DFT results

Task: estimate the WC result for a 2D slab of Si2Te.
Answer: work function 3.84 eV

Q: What does hybrid DFT (HSE06) give for the (010) InAuNiSn surface (C2/m, #12) (4.1 Å thick)?
A: The work function is 4.34 eV.

Task: estimate the DFT (PBEsol) result for the (001) surface of NiAuSn2 (Pmmn) (9.0 Å film).
Answer: work function 4.60 eV

Q: What does DFT (PBEsol) give for the (10-10) Ni7Cu2 surface (P-62m, #189) (5.9 Å thick)?
A: The work function is 5.12 eV.

Q: What does DFT (LDA) give for the (010) YRhGa surface (Pnma, #62) (8.5 Å thick)?
A: The work function is 3.62 eV.

Q: What does hybrid DFT (HSE06) give for the (10-10) Mn2Rh3Sb surface (P-3m1, #164) (3.8 Å thick)?
A: The work function is 4.29 eV.

Q: What does r2SCAN+D3(BJ)-ATM give for the (100) Y5SnS4 surface (I4/m, #87) (13.3 Å thick)?
A: The work function is 2.75 eV.

Q: What does DFT (PBEsol) give for the (100) NbPd7 surface (I4/mmm, #139) (9.8 Å thick)?
A: The work function is 4.90 eV.

Task: estimate the DFT (PBEsol) result for the (110) Hf5MoRu4 surface (P4/mmm, #123) (4.5 Å thick).
Answer: work function 4.07 eV

Task: estimate the DFT (PBEsol) result for the (001) MgCo4Sn6 surface (I-42m, #121) (4.7 Å thick).
Answer: work function 4.66 eV

Task: estimate the r2SCAN+rVV10 result for the (100) LaCoGe3 surface (I4mm, #107) (4.3 Å thick).
Answer: work function 4.21 eV

Q: What does HISS+SOC give for the (11-20) LaIrAl2 surface (R3m, #160) (10.9 Å thick)?
A: The work function is 3.85 eV.